DFT results

Task: estimate the MGGAC result for SrCaAl2O5 (Cm).
Answer: average electron effective mass 0.52 mₑ